First-principles data

a vacancy of Se in free-standing monolayer SnSe (puckered); HSE (remark: not checked against measurements); E$_{form}$ of the neutral state, Se-rich limit (μ_Se = bulk Se) 2.17 eV; ΔE$_f$, neutral charge state, Sn-rich conditions 1.38 eV; ΔE$_f$, neutral charge state, Se-rich conditions 2.17 eV
Te-substitutional S in freestanding ML 2H-MoTe$_2$; r2SCAN+rVV10 (remark: a lower bound, as the guest's own compounds aren't counted; not checked against measurements); E$_f$(q = 0), Mo-rich, μ_S = μ(α-S) -1.28 eV; E$_f$(q = 0), Te-rich, μ_S = μ(α-S) -0.94 eV
Mg on Mo's site in free-standing monolayer 2H-MoS2; r2SCAN+rVV10 (remark: a lower bound, as the guest's own compounds aren't counted; not checked against measurements); E^f[D^0] at the Mo-rich limit, with hcp Mg as the Mg reservoir 3.59 eV; E^f[D^0] at the S-rich limit, with hcp Mg as the Mg reservoir 0.81 eV
Se-substitutional H in freestanding ML 2H-WSe$_2$; r2SCAN+rVV10 (remark: a lower bound, as the guest's own compounds aren't counted; not checked against measurements); formation energy at q = 0 under tungsten-rich conditions with H$_2$ gas as the hydrogen source 1.81 eV; formation energy at q = 0 under selenium-rich conditions with H$_2$ gas as the hydrogen source 2.62 eV
substitutional Pd on the Pt site in freestanding 1T-PtS$_2$ monolayer; r2SCAN+rVV10 (remark: a lower bound, as the guest's own compounds aren't counted; not checked against measurements); defect formation energy in the neutral charge state, Pt-rich limit, bulk fcc Pd as the Pd reservoir 0.60 eV; defect formation energy in the neutral charge state, S-rich limit, bulk fcc Pd as the Pd reservoir -0.50 eV
adsorbed Y atom (Y_ad) on free-standing monolayer 1T-SnS$_2$; rev-vdW-DF2 (remark: depends on the cell's size; not checked against measurements); E$_f$ (q = 0) vs. hcp Y -2.05 eV
S-substitutional In in freestanding ML 2H-WS$_2$; HSE (remark: a lower bound, as the guest's own compounds aren't counted; not checked against measurements); neutral-state formation energy at W-rich chemical potentials, with solid indium as the In source 2.03 eV; neutral-state formation energy at S-rich chemical potentials, with solid indium as the In source 3.41 eV
Ti on N's site in free-standing monolayer h-BN; HSE (remark: the same atoms are lower as another defect; depends on the cell's size; a lower bound, as the guest's own compounds aren't counted; not checked against measurements); E^f[D^0] at the B-rich limit, with hcp Ti as the Ti reservoir 6.95 eV; E^f[D^0] at the N-rich limit, with hcp Ti as the Ti reservoir 9.62 eV
substitutional CH at the Se site in a freestanding InSe monolayer; rev-vdW-DF2 (remark: a lower bound, as the guest's own compounds aren't counted; not checked against measurements); formation energy in the neutral charge state in the In-rich limit, with C referenced to graphite and H to gas-phase H$_2$ 2.54 eV; formation energy in the neutral charge state in the Se-rich limit, with C referenced to graphite and H to gas-phase H$_2$ 3.43 eV
Ga-for-Te substitution in a freestanding monolayer of GaTe; HSE (remark: not checked against measurements); charge-neutral formation energy, solid Ga and solid Te references 2.47 eV; ΔE$_f$, neutral charge state, Ga-rich conditions 1.54 eV; ΔE$_f$, neutral charge state, Te-rich conditions 3.40 eV
Mo-substitutional Sn in freestanding ML 2H-MoSe$_2$; HSE (remark: not checked against measurements); formation energy when neutral (from α-Sn and bcc Mo) 4.67 eV
Sb_ads on free-standing monolayer penta-PdSe$_2$; rev-vdW-DF2 (remark: not checked against measurements); E$_{form}$ of the neutral state, Sb-rich limit (μ_Sb = bulk Sb) 0.84 eV
a vacancy on an inner site of S in free-standing monolayer TiS3; rev-vdW-DF2 (remark: depends on the cell's size; the same atoms are lower as another defect; not checked against measurements); neutral formation energy referenced to α-S 2.44 eV; ΔE$_f$, neutral charge state, Ti-rich conditions 1.06 eV; ΔE$_f$, neutral charge state, S-rich conditions 2.44 eV
intra-sublayer Se divacancy in free-standing 1T-phase monolayer ZrSe$_2$; r2SCAN+rVV10 (remark: depends on the cell's size; not checked against measurements); E$_{form}$ of the neutral state, Se-rich limit (μ_Se = bulk Se) 5.84 eV; ΔE$_f$, neutral charge state, Zr-rich conditions 1.36 eV; ΔE$_f$, neutral charge state, Se-rich conditions 5.84 eV
Rh on Pt's site in free-standing monolayer 1T-PtSe2; rev-vdW-DF2 (remark: not checked against measurements); formation energy when neutral (from fcc Rh and fcc Pt) 0.60 eV